First-principles data

With DFT (LDA), we obtain for Al₂Ir₂Mn₃Ti (P-4m2) (remark: doubtful) a D(E) averaged from about 0.4 eV below to about 0.4 eV above EF of 0.684 states/eV per atom, a DOS spin polarization near EF of 62.55 % and a largest single-site spin moment (m_max) of 2.493 μ_B. With hybrid DFT (HSE06), we obtain for Y2Pt4CuGe3 (P-4m2) a D(E) averaged from about 0.4 eV below to about 0.4 eV above EF of 0.409 states/eV per atom. Calculations on PbZnCu₂Te₄ (Fmm2) with MS0 yield a D(E) averaged from about 0.4 eV below to about 0.4 eV above EF of 0.331 states/eV per atom. With DFT (r2SCAN), we obtain for Co₂La (Fd-3m) a D(E) averaged from about 0.4 eV below to about 0.4 eV above EF of 0.915 states/eV per atom, a DOS spin polarization near EF of -51.30 % and a largest single-site spin moment (m_max) of 1.208 μ_B. Calculations on a nitrogen substitutional on oxygen in Cu₆LuO₈ (I4/mmm) (1 in every 16 substituted) with DFT (r2SCAN) yield a D(E) averaged from about 0.4 eV below to about 0.4 eV above EF of 0.434 states/eV per atom. Calculations on SnNiMn (F-43m) with DFT (r2SCAN) yield a D(E) averaged from about 0.4 eV below to about 0.4 eV above EF of 0.570 states/eV per atom, a DOS spin polarization near EF of -9.96 % and a largest single-site spin moment (m_max) of 3.769 μ_B. With hybrid DFT (HSE06), we obtain for Sn₄AgPt₂ (R-3m) a D(E) averaged from about 0.4 eV below to about 0.4 eV above EF of 0.304 states/eV per atom. Calculations on GePTe₃ (P2₁/m) with revTPSS yield a D(E) averaged from about 0.4 eV below to about 0.4 eV above EF of 0.449 states/eV per atom. Calculations on a neutral copper-on-aluminum antisite (next to 8 Cu and 4 Ni) in Al₂Cu₅Ni (P4/mmm) (32-atom supercell) with DFT (PBEsol) yield a D(E) averaged from about 0.4 eV below to about 0.4 eV above EF of 0.381 states/eV per atom. With BEEF-vdW, we obtain for a barium substitutional on strontium in Ga₄Ir₂RuSr (R-3m) (1 in every 4 substituted) a D(E) averaged from about 0.4 eV below to about 0.4 eV above EF of 0.433 states/eV per atom. With DFT (r2SCAN), we obtain for a silver substitutional on aluminum in MoSi2-type AlAu₂ (I4/mmm) (1 in every 9 substituted) a D(E) averaged from about 0.4 eV below to about 0.4 eV above EF of 0.238 states/eV per atom. With DFT (PBEsol), we obtain for a barium substitutional on cesium in ordered Cs₀.₅K₀.₅PtO₂ (Pm) (1 in every 4 substituted) (remark: doubtful: it relaxed to a cell whose proportions differ from the given one's by over 8%) a D(E) averaged from about 0.4 eV below to about 0.4 eV above EF of 0.522 states/eV per atom.